Calculated properties

[PET-MAD-S 1.6+D3(BJ) (machine-learned potential)] CsRbHfF4Br2 (space group P2/m), 2 + 2 superlattice (remark: doubtful: it relaxed to a cell whose proportions differ from the given one's by over 8%): formation energy = -3.17 eV per atom
[PET-MAD-S 1.6 (machine-learned potential)] SrMg2AsP (space group Cmme, #67), 2 + 2 superlattice: formation energy = -1.03 eV per atom
[RPA@PBEsol] TaMoMnGe (space group F-43m, #216) (remark: doubtful: it includes the strain energy of another functional's geometry): formation energy = -0.06 eV per atom
[DFT (PBEsol)] LaScPd2In2 (space group P-3m1, #164): formation energy = -0.72 eV per atom
[r2SCAN+D3(BJ)] HfV3 (space group P4/nmm, #129): formation energy = 0.09 eV per atom
[DFT (PBEsol)] Rh5Sn (space group Cmmm): formation energy = -0.16 eV per atom
[DFT-LDA] HfRhPdAg (space group Pmmm, #47) (remark: doubtful: it includes the strain energy of another functional's geometry): formation energy = -0.65 eV per atom
[DFT-LDA] Ti2Cu3Ag3 (space group Pmm2, #25), 1 + 1 superlattice (remark: doubtful: it includes the strain energy of another functional's geometry): formation energy = 0.06 eV per atom
[DFT (r2SCAN)] Ba2MoWO8 (space group P2/c), 2 + 2 superlattice: formation energy = -2.84 eV per atom
[WC] ZnInPO (space group Pmc21) (remark: doubtful: it includes the strain energy of another functional's geometry): formation energy = -0.72 eV per atom
[OFR2] MoAsP (space group Pmc21), 1 + 1 superlattice (remark: doubtful: it includes the strain energy of another functional's geometry): formation energy = -0.37 eV per atom
[DFT (PBEsol)] Ag2SnAsS4 (space group P1, #1): formation energy = -0.19 eV per atom